| crystal | system | theory | remark | ΔG_rxn at 25 °C [kJ/mol] |
|---|---|---|---|---|
| the aqueous reaction H2O2 + Ga(OH)2(OGaF2(H2O))(H2O) → GaF2(OOH)(H2O) + Ga(OH)3(H2O) | undissociated molecules at 1 mol/L in pure water, no explicit solvent | r2SCAN-D4/SMD//B3LYP-D4 | checked against only a few measurements | 54.4 |